Computed values

According to r²SCAN+rVV10, the etch step (*O)SiF3 + HF(g) + H2O(g) → *OH + H2O(g) + SiF4(g) (HF breaking the last Si-O back bond, with H2O as the proton's relay) on α-cristobalite SiO2(101) with 4.9 single silanols per nm² (1.63 nm² cell) has a length of the new O-H bond in the product of 0.96 Å.